Calculated properties

Formula & Method & Remark & Thermochemical onset at 0 K [eV] \\
\hline
gas-phase dissociative ionization e⁻ + TiCp(NH2)3 → TiCp(NH2)2 + NH2⁺ + 2 e⁻ & ωB97M-V//ωB97X-D3(BJ) & not checked against measurements & 14.11 \\